Within r²SCAN, substitutional Bi on the Si site at the type-B CoSi2/Si(111) interface (areal density 1.95 × 10¹⁴ cm⁻²) (remark: an idealized interface; this method failed its lab check) is found to have a change in n-type Schottky barrier height (doped − undoped) of -0.28 eV.
Ti dopant on the interfacial Ni site of the NiGe(101)/Ge(111) contact (areal density 1.79 × 10¹⁴ cm⁻²) was studied in r²SCAN (remark: the Fermi level reaches a band edge; an idealized interface; this method failed its lab check), where its change in n-type Schottky barrier height (doped − undoped) equals 0.08 eV.
Within HSE06, Sb_As at the Pd(001)/GaAs(001) interface (areal density 1.56 × 10¹⁴ cm⁻²) (remark: a coarse k-mesh; an idealized interface; the same calculation in r2SCAN failed its lab check on Si and Ge) is found to have a change in n-type Schottky barrier height (doped − undoped) of 0.02 eV.
Within HSE06, Ti3SiC2(0001)/4H-SiC(0001) interface with interstitial hydrogen (areal density 3.05 × 10¹⁴ cm⁻²) (remark: a nearly equal site gives another shift; an idealized interface; the same calculation in r2SCAN failed its lab check on Si and Ge) is found to have a change in n-type Schottky barrier height (doped − undoped) of -0.29 eV.
Within r²SCAN, Pt dopant on the interfacial W site of the WSi2(110)/Si(111) contact (areal density 1.95 × 10¹⁴ cm⁻²) (remark: another sort of site lies lower; a lone dopant may differ; an idealized interface; this method failed its lab check) is found to have a change in n-type Schottky barrier height (doped − undoped) of 0.01 eV.
substitutional Ge on the Ga site at the As-terminated ErAs(001)/GaAs(001) interface (areal density 1.56 × 10¹⁴ cm⁻²) was studied in HSE06 (remark: the Fermi level reaches a band edge; a coarse k-mesh; a lone dopant may differ; an idealized interface; the same calculation in r2SCAN failed its lab check on Si and Ge), where its change in n-type Schottky barrier height (doped − undoped) equals -0.56 eV.
Within r²SCAN, Er3Si5(0001)/Si(111) interface with Ga substituted for Si (areal density 1.3 × 10¹⁴ cm⁻²) (remark: a nearly equal site gives another shift; an idealized interface; this method failed its lab check) is found to have a change in n-type Schottky barrier height (doped − undoped) of 0.21 eV.
B_Si at the B-type NiSi2/Si(111) interface (areal density 0.49 × 10¹⁴ cm⁻²) was studied in r²SCAN (remark: the Fermi level reaches a band edge; an idealized interface; this method failed its lab check), where its change in n-type Schottky barrier height (doped − undoped) equals 0.06 eV.
Se in place of N at the interface of Pt(001) on GaN(0001) (0.71×10¹⁴ per cm²) was studied in r²SCAN (remark: an idealized interface; this method failed its lab check on Si and Ge), where its change in n-type Schottky barrier height (doped − undoped) equals -0.10 eV.
Within HSE06, B in place of Si at the interface of CoSi2(001) on Si(001), with half a plane of Co (1.69×10¹⁴ per cm²) (remark: another sort of site lies lower; the Fermi level reaches a band edge; an idealized interface; the same calculation in r2SCAN failed its lab check) is found to have a change in n-type Schottky barrier height (doped − undoped) of 0.35 eV.
N in place of Ge or Si at the interface of CoSi2(001) on Si0.5Ge0.5(001) (0.81×10¹⁴ per cm²) was studied in r²SCAN (remark: another sort of site lies lower; an idealized interface; this method failed its lab check), where its change in n-type Schottky barrier height (doped − undoped) equals 0.01 eV.
Within r²SCAN, As-doped TiC(111)/4H-SiC(0001) interface (As on Si site) (areal density 3.05 × 10¹⁴ cm⁻²) (remark: a lone dopant may differ; an idealized interface; this method failed its lab check on Si and Ge) is found to have a change in n-type Schottky barrier height (doped − undoped) of -0.23 eV.